Simulation summary

Compound, Symmetry, System, lab value, Method, Remark, Result
Ta2Pd9Ga, P4/mmm, "neutral Ta vacancy, 24-atom cell", -, DFT-r2SCAN, -, mean density of states in a window of roughly ±0.4 eV centred on EF 0.502 states/eV per atom
V4AlSe8, F-43m, "neutral Se interstitial, 26-atom cell", -, DFT-r2SCAN, -, mean density of states in a window of roughly ±0.4 eV centred on EF 0.261 states/eV per atom; spin polarization around the Fermi energy 49.57 %; total spin moment ms of the cell 12 Bohr magnetons; largest local magnetic moment (spin contribution) 1.869 Bohr magnetons
(11-20)-oriented NiCuF6 surface, R-3, 12.2 Å thick film, -, r2SCAN+rVV10, "doubtful: the run may have ended in a false, metastable or unconverged electronic or spin state", E_vac − E_VBM 9.18 eV
Sr5Pd2Sn, Fmmm, -, -, DFT-PBEsol, -, mean density of states in a window of roughly ±0.4 eV centred on EF 0.565 states/eV per atom
(11-20)-oriented RbGeVCl6 surface, P312, 9.8 Å thick film, -, DFT-PBEsol, -, net magnetization 0.22 Bohr magnetons per atom
germanium disulfide, I-42d, "point defect Si_Ge, substituted fraction x = 1/16", "undoped GeS2 (amorphous, glass): optical gap 3.2 eV (approximate)", B3PW91, -, theoretical widest band gap in the vicinity of the Fermi level 4.153 eV; theoretical gap between the highest occupied and lowest unoccupied levels 4.153 eV
A15 Mo3Sn, Pm-3n, "Mn substituting for Sn, 1 in 8", -, DFT-HSE06, -, mean density of states in a window of roughly ±0.4 eV centred on EF 0.448 states/eV per atom; spin polarization around the Fermi energy -0.73 %; total spin moment ms of the cell 3.402 Bohr magnetons; largest local magnetic moment (spin contribution) 4.003 Bohr magnetons
Cd2Zn6S5Te3, P3m1, "Cu substituting for Zn (site 5 of 6), 1 in 18", -, DFT-r2SCAN, -, substitution energy 0.95 eV